Relaxed structures from a DFT study of atomic H adsorbed on Ir(211) precovered with 9.1 H per nm²

They can include metastable forms and reference structures, such as a clean host or a free molecule. Learned potentials proposed many of the starting structures, and made any amorphous part.

A slab (H11Ir72), relaxed in rev-vdW-DF2 with the first 36 atoms held:
83
Lattice="10.5678 0 0 -2.1136 10.3543 0 0 0 22.5" pbc="T T F"
Ir 9.511 0.863 6
Ir 7.397 2.589 6
Ir 5.284 4.314 6
Ir 3.17 6.04 6
Ir 1.057 7.766 6
Ir -1.057 9.492 6
Ir 3.523 0 6.788
Ir 1.409 1.726 6.788
Ir -0.705 3.451 6.788
Ir 7.75 5.177 6.788
Ir 5.636 6.903 6.788
Ir 3.523 8.629 6.788
Ir 5.988 0.863 7.575
Ir 3.875 2.589 7.575
Ir 1.761 4.314 7.575
Ir -0.352 6.04 7.575
Ir 8.102 7.766 7.575
Ir 5.988 9.492 7.575
Ir 0 0 8.363
Ir 8.454 1.726 8.363
Ir 6.341 3.451 8.363
Ir 4.227 5.177 8.363
Ir 2.114 6.903 8.363
Ir 0 8.629 8.363
Ir 2.466 0.863 9.151
Ir 0.352 2.589 9.151
Ir 8.806 4.314 9.151
Ir 6.693 6.04 9.151
Ir 4.579 7.766 9.151
Ir 2.466 9.492 9.151
Ir 7.045 0 9.938
Ir 4.932 1.726 9.938
Ir 2.818 3.451 9.938
Ir 0.705 5.177 9.938
Ir -1.409 6.903 9.938
Ir 7.045 8.629 9.938
Ir 9.495 0.843 10.705
Ir 7.382 2.564 10.71
Ir 5.266 4.29 10.707
Ir 3.153 6.019 10.704
Ir 1.037 7.745 10.706
Ir -1.078 9.47 10.708
Ir 1.392 1.711 11.463
Ir 9.85 3.434 11.472
Ir 7.733 5.148 11.468
Ir 5.616 6.875 11.462
Ir 3.5 8.604 11.464
Ir 1.386 10.329 11.466
Ir 5.994 0.872 12.273
Ir 3.884 2.598 12.277
Ir 1.77 4.327 12.28
Ir -0.345 6.049 12.281
Ir 8.112 7.776 12.276
Ir 5.999 9.504 12.265
Ir 0.005 0.018 13.108
Ir 8.466 1.729 13.105
Ir 6.366 3.478 13.128
Ir 4.249 5.213 13.131
Ir 2.143 6.935 13.122
Ir 0.022 8.661 13.132
Ir 2.456 0.857 13.775
Ir 0.35 2.527 13.786
Ir 8.764 4.31 13.787
Ir 6.694 6.051 13.777
Ir 4.589 7.773 13.776
Ir 2.468 9.496 13.774
Ir 6.989 8.588 14.548
Ir 4.895 10.289 14.549
Ir 4.893 1.658 14.574
Ir 2.78 3.382 14.572
Ir 0.674 5.138 14.616
Ir 9.1 6.872 14.579
H 6.004 3.063 14.805
H 3.905 4.763 14.811
H 1.776 6.484 14.824
H -0.312 8.237 14.81
H -0.429 3.772 15.07
H 6.261 9.832 15.628
H 6.149 1.021 15.695
H 3.941 2.653 15.735
H 1.874 4.438 15.733
H -0.251 6.18 15.731
H 8.233 7.975 15.699

A slab (H11Ir72), relaxed in rev-vdW-DF2 with the first 36 atoms held:
83
Lattice="10.5678 0 0 -2.1136 10.3543 0 0 0 22.5" pbc="T T F"
Ir 9.511 0.863 6
Ir 7.397 2.589 6
Ir 5.284 4.314 6
Ir 3.17 6.04 6
Ir 1.057 7.766 6
Ir -1.057 9.492 6
Ir 3.523 0 6.788
Ir 1.409 1.726 6.788
Ir -0.705 3.451 6.788
Ir 7.75 5.177 6.788
Ir 5.636 6.903 6.788
Ir 3.523 8.629 6.788
Ir 5.988 0.863 7.575
Ir 3.875 2.589 7.575
Ir 1.761 4.314 7.575
Ir -0.352 6.04 7.575
Ir 8.102 7.766 7.575
Ir 5.988 9.492 7.575
Ir 0 0 8.363
Ir 8.454 1.726 8.363
Ir 6.341 3.451 8.363
Ir 4.227 5.177 8.363
Ir 2.114 6.903 8.363
Ir 0 8.629 8.363
Ir 2.466 0.863 9.151
Ir 0.352 2.589 9.151
Ir 8.806 4.314 9.151
Ir 6.693 6.04 9.151
Ir 4.579 7.766 9.151
Ir 2.466 9.492 9.151
Ir 7.045 0 9.938
Ir 4.932 1.726 9.938
Ir 2.818 3.451 9.938
Ir 0.705 5.177 9.938
Ir -1.409 6.903 9.938
Ir 7.045 8.629 9.938
Ir 9.49 0.839 10.708
Ir 7.378 2.567 10.707
Ir 5.267 4.291 10.707
Ir 3.151 6.015 10.708
Ir 1.039 7.743 10.706
Ir -1.076 9.469 10.706
Ir 1.385 1.699 11.464
Ir 9.842 3.426 11.47
Ir 7.735 5.158 11.46
Ir 5.616 6.877 11.469
Ir 3.501 8.6 11.465
Ir 1.388 10.329 11.466
Ir 6 0.874 12.272
Ir 3.884 2.601 12.272
Ir 1.769 4.323 12.275
Ir -0.343 6.051 12.274
Ir 8.111 7.777 12.274
Ir 5.995 9.501 12.275
Ir 0.029 0.031 13.134
Ir 8.474 1.76 13.133
Ir 6.353 3.467 13.11
Ir 4.257 5.204 13.134
Ir 2.138 6.938 13.134
Ir 0.024 8.659 13.131
Ir 2.469 0.868 13.775
Ir 0.358 2.589 13.776
Ir 8.788 4.311 13.773
Ir 6.693 6.023 13.773
Ir 4.58 7.771 13.776
Ir 2.47 9.497 13.775
Ir 4.881 1.664 14.548
Ir 2.78 3.388 14.574
Ir 0.648 5.111 14.57
Ir 9.102 6.834 14.569
Ir 6.992 8.561 14.57
Ir 4.878 10.305 14.574
H 8.148 1.321 14.809
H 3.893 4.798 14.808
H 1.774 6.496 14.813
H -0.336 8.216 14.809
H 8.123 9.939 14.814
H 6.117 1.054 15.699
H 4.039 2.753 15.699
H 1.819 4.387 15.726
H -0.305 6.098 15.732
H 8.152 7.825 15.731
H 6.046 9.566 15.726

A slab (H11Ir72), relaxed in rev-vdW-DF2 with the first 36 atoms held:
83
Lattice="10.5678 0 0 -2.1136 10.3543 0 0 0 22.5" pbc="T T F"
Ir 9.511 0.863 6
Ir 7.397 2.589 6
Ir 5.284 4.314 6
Ir 3.17 6.04 6
Ir 1.057 7.766 6
Ir -1.057 9.492 6
Ir 3.523 0 6.788
Ir 1.409 1.726 6.788
Ir -0.705 3.451 6.788
Ir 7.75 5.177 6.788
Ir 5.636 6.903 6.788
Ir 3.523 8.629 6.788
Ir 5.988 0.863 7.575
Ir 3.875 2.589 7.575
Ir 1.761 4.314 7.575
Ir -0.352 6.04 7.575
Ir 8.102 7.766 7.575
Ir 5.988 9.492 7.575
Ir 0 0 8.363
Ir 8.454 1.726 8.363
Ir 6.341 3.451 8.363
Ir 4.227 5.177 8.363
Ir 2.114 6.903 8.363
Ir 0 8.629 8.363
Ir 2.466 0.863 9.151
Ir 0.352 2.589 9.151
Ir 8.806 4.314 9.151
Ir 6.693 6.04 9.151
Ir 4.579 7.766 9.151
Ir 2.466 9.492 9.151
Ir 7.045 0 9.938
Ir 4.932 1.726 9.938
Ir 2.818 3.451 9.938
Ir 0.705 5.177 9.938
Ir -1.409 6.903 9.938
Ir 7.045 8.629 9.938
Ir 9.491 0.841 10.707
Ir 7.377 2.567 10.708
Ir 5.267 4.294 10.705
Ir 3.155 6.015 10.71
Ir 1.039 7.742 10.707
Ir -1.074 9.47 10.704
Ir 1.388 1.702 11.464
Ir 9.84 3.426 11.465
Ir 7.733 5.162 11.462
Ir 5.623 6.886 11.472
Ir 3.506 8.599 11.468
Ir 1.389 10.326 11.462
Ir 5.998 0.872 12.275
Ir 3.886 2.601 12.265
Ir 1.767 4.323 12.273
Ir -0.343 6.049 12.277
Ir 8.11 7.778 12.281
Ir 5.997 9.5 12.281
Ir 0.029 0.031 13.122
Ir 8.477 1.758 13.132
Ir 6.346 3.469 13.108
Ir 4.239 5.179 13.105
Ir 2.14 6.929 13.13
Ir 0.022 8.663 13.13
Ir 2.475 0.869 13.775
Ir 0.354 2.594 13.773
Ir 8.798 4.307 13.775
Ir 6.691 5.978 13.784
Ir 4.538 7.76 13.787
Ir 2.467 9.502 13.777
Ir 4.876 1.685 14.548
Ir 2.781 3.386 14.549
Ir 0.667 5.109 14.574
Ir 9.121 6.832 14.573
Ir 7.014 8.59 14.617
Ir 4.872 10.324 14.579
H 8.141 1.338 14.809
H 1.778 6.516 14.805
H -0.319 8.213 14.81
H 8.121 9.935 14.823
H 5.9 7.23 15.066
H 4.146 2.928 15.628
H 6.12 1.077 15.698
H 1.926 4.474 15.694
H -0.286 6.105 15.734
H 8.212 7.882 15.736
H 6.088 9.633 15.732

A slab (H11Ir72), relaxed in rev-vdW-DF2 with the first 36 atoms held:
83
Lattice="10.5678 0 0 -2.1136 10.3543 0 0 0 22.5" pbc="T T F"
Ir 9.511 0.863 6
Ir 7.397 2.589 6
Ir 5.284 4.314 6
Ir 3.17 6.04 6
Ir 1.057 7.766 6
Ir -1.057 9.492 6
Ir 3.523 0 6.788
Ir 1.409 1.726 6.788
Ir -0.705 3.451 6.788
Ir 7.75 5.177 6.788
Ir 5.636 6.903 6.788
Ir 3.523 8.629 6.788
Ir 5.988 0.863 7.575
Ir 3.875 2.589 7.575
Ir 1.761 4.314 7.575
Ir -0.352 6.04 7.575
Ir 8.102 7.766 7.575
Ir 5.988 9.492 7.575
Ir 0 0 8.363
Ir 8.454 1.726 8.363
Ir 6.341 3.451 8.363
Ir 4.227 5.177 8.363
Ir 2.114 6.903 8.363
Ir 0 8.629 8.363
Ir 2.466 0.863 9.151
Ir 0.352 2.589 9.151
Ir 8.806 4.314 9.151
Ir 6.693 6.04 9.151
Ir 4.579 7.766 9.151
Ir 2.466 9.492 9.151
Ir 7.045 0 9.938
Ir 4.932 1.726 9.938
Ir 2.818 3.451 9.938
Ir 0.705 5.177 9.938
Ir -1.409 6.903 9.938
Ir 7.045 8.629 9.938
Ir 9.493 0.841 10.703
Ir 7.378 2.566 10.706
Ir 5.263 4.294 10.707
Ir 3.154 6.019 10.704
Ir 1.041 7.742 10.708
Ir -1.074 9.468 10.708
Ir 1.391 1.696 11.465
Ir 9.839 3.426 11.462
Ir 7.728 5.154 11.466
Ir 5.621 6.885 11.459
Ir 3.506 8.613 11.463
Ir 1.39 10.327 11.476
Ir 5.994 0.873 12.28
Ir 3.885 2.596 12.277
Ir 1.773 4.328 12.265
Ir -0.346 6.049 12.271
Ir 8.108 7.773 12.274
Ir 5.998 9.503 12.275
Ir 0.02 0.033 13.127
Ir 8.48 1.756 13.129
Ir 6.362 3.485 13.122
Ir 4.234 5.192 13.108
Ir 2.131 6.911 13.107
Ir 0.022 8.648 13.126
Ir 2.427 0.879 13.789
Ir 0.356 2.603 13.778
Ir 8.812 4.315 13.773
Ir 6.674 6.033 13.771
Ir 4.565 7.737 13.771
Ir 2.48 9.437 13.785
Ir 0.669 5.12 14.545
Ir 4.899 1.702 14.618
Ir 2.761 3.431 14.55
Ir 9.112 6.831 14.571
Ir 6.987 8.553 14.567
Ir 4.894 10.279 14.57
H 8.139 1.302 14.809
H 6.037 3.033 14.818
H -0.349 8.242 14.8
H 8.114 9.937 14.806
H 3.785 0.357 15.078
H 2.04 4.674 15.63
H 6.104 0.987 15.727
H 4.037 2.852 15.691
H -0.192 6.205 15.69
H 8.153 7.823 15.726
H 6.047 9.551 15.737

A slab (H11Ir72), relaxed in rev-vdW-DF2 with the first 36 atoms held:
83
Lattice="10.5678 0 0 -2.1136 10.3543 0 0 0 22.5" pbc="T T F"
Ir 9.511 0.863 6
Ir 7.397 2.589 6
Ir 5.284 4.314 6
Ir 3.17 6.04 6
Ir 1.057 7.766 6
Ir -1.057 9.492 6
Ir 3.523 0 6.788
Ir 1.409 1.726 6.788
Ir -0.705 3.451 6.788
Ir 7.75 5.177 6.788
Ir 5.636 6.903 6.788
Ir 3.523 8.629 6.788
Ir 5.988 0.863 7.575
Ir 3.875 2.589 7.575
Ir 1.761 4.314 7.575
Ir -0.352 6.04 7.575
Ir 8.102 7.766 7.575
Ir 5.988 9.492 7.575
Ir 0 0 8.363
Ir 8.454 1.726 8.363
Ir 6.341 3.451 8.363
Ir 4.227 5.177 8.363
Ir 2.114 6.903 8.363
Ir 0 8.629 8.363
Ir 2.466 0.863 9.151
Ir 0.352 2.589 9.151
Ir 8.806 4.314 9.151
Ir 6.693 6.04 9.151
Ir 4.579 7.766 9.151
Ir 2.466 9.492 9.151
Ir 7.045 0 9.938
Ir 4.932 1.726 9.938
Ir 2.818 3.451 9.938
Ir 0.705 5.177 9.938
Ir -1.409 6.903 9.938
Ir 7.045 8.629 9.938
Ir 9.496 0.844 10.703
Ir 7.378 2.567 10.707
Ir 5.262 4.295 10.707
Ir 3.154 6.019 10.71
Ir 1.042 7.74 10.707
Ir -1.074 9.468 10.707
Ir 1.389 1.697 11.464
Ir 9.84 3.426 11.464
Ir 7.726 5.153 11.465
Ir 5.618 6.885 11.464
Ir 3.509 8.607 11.464
Ir 1.39 10.326 11.465
Ir 5.996 0.873 12.274
Ir 3.884 2.601 12.275
Ir 1.768 4.322 12.269
Ir -0.341 6.051 12.275
Ir 8.11 7.775 12.274
Ir 5.999 9.504 12.272
Ir 0.025 0.031 13.132
Ir 8.48 1.755 13.132
Ir 6.367 3.486 13.136
Ir 4.252 5.164 13.131
Ir 2.096 6.924 13.131
Ir 0.029 8.661 13.135
Ir 2.469 0.866 13.774
Ir 0.353 2.59 13.774
Ir 8.809 4.317 13.774
Ir 6.698 6.034 13.776
Ir 4.582 7.769 13.799
Ir 2.459 9.495 13.776
H 3.443 6.375 14.331
Ir 4.876 1.676 14.576
Ir 2.751 3.386 14.554
Ir 0.655 5.098 14.554
Ir 9.121 6.838 14.576
Ir 6.996 8.561 14.57
Ir 4.875 10.293 14.57
H 8.123 1.314 14.813
H 6.034 3.045 14.809
H -0.336 8.247 14.809
H 8.117 9.947 14.812
H 1.998 4.603 15.648
H 6.052 0.941 15.728
H 3.995 2.773 15.698
H -0.195 6.195 15.698
H 8.167 7.844 15.728
H 6.041 9.555 15.727
